First-principles data

Q: What does GGA-PBEsol give for MgAs2 (space group I4122)?
A: The B0 is 41 GPa.

Task: estimate the PET-OMat-S (machine-learned potential) result for Li2MgCl4 (space group Cmmm, no. 65).
Answer: B0 24 GPa

Q: What does SevenNet-l3i5 (machine-learned potential) give for CsK2Al3Bi3H3 (space group R3, no. 146)?
A: The B0 is 19 GPa.

Task: estimate the GGA-PBEsol result for BAl6P6As (space group R3m, no. 160).
Answer: B0 89 GPa

Task: estimate the MACE-MPA-0 (machine-learned potential) result for VCrIr3Fe3 (space group P-6m2).
Answer: B0 183 GPa

Q: What does HSE give for Y4HfZrN6 (space group C2/m, no. 12)?
A: The B0 is 204 GPa.

When Ti2GaN (hexagonal) is measured, the bulk modulus is 189 GPa (from compression to about 50 GPa).
Q: What does PET-OMat-S (machine-learned potential) give for Ti2GaN (space group R-3m)?
A: The B0 is 141 GPa.

Q: What does PET-OMat-S (machine-learned potential) give for YHfAl6 (space group P-6m2, no. 187)?
A: The B0 is 84 GPa.

Q: What does SevenNet-l3i5 (machine-learned potential) give for Sr2LiO2Br (space group R-3m)?
A: The B0 is 47 GPa.

Task: estimate the PET-OMAD-S (machine-learned potential) result for TaWN (space group P4/nmm, no. 129).
Answer: B0 321 GPa

Task: estimate the GGA-PBEsol result for Ta3RuCN3 (space group Pm, no. 6).
Answer: B0 307 GPa

Q: What does SevenNet-0 (machine-learned potential) give for BeCu2SnSe3S (space group P1, no. 1)?
A: The B0 is 63 GPa.